DFT results

Br<sub>2</sub>ClI<sub>3</sub>Li<sub>6</sub> in #1 by r2SCAN+D3(BJ) (remark: doubtful: it includes the strain energy of another functional's geometry) → ΔE<sub>mix</sub> vs. Imm2 Li<sub>3</sub>BrI<sub>2</sub> and Imm2 Li<sub>3</sub>BrCl<sub>2</sub> 8.516 meV per atom